{"compound": "diffusion of the pair of substitutional Mn and a vacancy on Al sites along the Σ3 (111)[1-10] symmetric tilt grain boundary in CsCl-type RhAl", "method": "r2SCAN meta-GGA", "remark": "not checked against measurements", "segregation energy from the same defect in bulk RhAl (negative if bound) [eV]": -0.77}